Computed values

Within r2SCAN, marcasite-type ruthenium diantimonide (at a (001) biaxial strain of -2.4%) is found to have a theoretical E_gap (HOMO-LUMO) of 0.076 eV.
Within PBE, the (001) surface of alpha-cristobalite-like CO2 (P41212) (16.9 Å film) is found to have an electron affinity (EA) of 3.54 eV.
Within PBE, In substituting for Al in Sc3Al2N5 (R-3m) (1 in 8) is found to have a lattice parameter a of 3.108 Å, a c-axis lattice parameter of 37.88 Å, a ⟨dNN⟩ (dopant site, 6-fold coordination) of 2.247 Å and a change in average atomic volume of 2.399 %.
A neutral Al vacancy (11-fold site) in CoAuAl3 (P3m1) (30-atom cell, from the pure elements) was studied in PBEsol (remark: doubtful: it includes the strain energy of another functional's geometry), where its formation energy E_f equals 2.18 eV.
Within PBE, the (110) surface of AlN (F-43m) (9.3 Å film) is found to have an ionization energy of 5.70 eV. In the lab, AlN (P63mc) shows an ionisation energy of 9.5 eV (air-exposed epitaxial film, unchanged after sputter and anneal, synchrotron ARUPS).
The (001) surface of KSbO2 (C2/c) (9.2 Å film) was studied in PBEsol, where its specific surface energy equals 0.34 J/m2.
A neutral As-on-In antisite (next to 1 As and 3 P) in Ga₃In₂PAs₄ (Cm, no. 8) (supercell size: 30 atoms) was studied in rSCAN (remark: doubtful), where its total spin moment per cell equals 0.000 μB.
A (001)-oriented surface of MnP-type rhodium monogermanide (6.5-Å-thick slab) was studied in PBEsol, where its electronic density of states near the Fermi level (within about 0.2 eV) equals 0.504 states/eV per atom.
AgLaO₂ (P6₃/mmc, no. 194) was studied in MACE-MPA-0+D3(BJ) (machine-learned potential), where its average volume per atom equals 19.6 Å^3/atom.
A (010)-oriented surface of TiZrHfN₃ (Imm2, no. 44) (9.0-Å-thick slab) was studied in r²SCAN+rVV10 (remark: doubtful), where its electronic density of states near the Fermi level (within about 0.2 eV) equals 0.441 states/eV per atom.
A (001)-oriented surface of Pt (platinum) (21.8-Å-thick slab) was studied in r2SCAN (remark: doubtful: it includes the strain energy of another functional's geometry), where its specific surface energy equals 2.07 J/m2. In experiments on Pt (Fm-3m), the mean surface energy is 2.28 J/m² (solid at melting point).
A neutral missing Sn atom in a sheet of SnSe₂ (stannic selenide) (+0.5% in-plane biaxial strain, 36-atom supercell) was studied in PBEsol, where its electron affinity (EA) equals 5.34 eV.
Within MEAM (force field), PdNi5 (P2/m) is found to have a lowest ω_opt(Γ) (< 0 if imaginary) of 117.6 cm⁻¹.
Ru₂NbTa (P4/mmm, no. 123) was studied in PBE, where its lowest ω_opt(Γ) (< 0 if imaginary) equals 105.3 cm⁻¹.
Na₄K₄SiGe₃As₈ (C2, no. 5) was studied in PET-OMAD-S (machine-learned potential), where its incompressibility equals 23 GPa.
A (110)-oriented surface of Cu₃Fe (P4/mmm, no. 123) (5.4-Å-thick slab) was studied in PBE, where its work function φ equals 4.49 eV.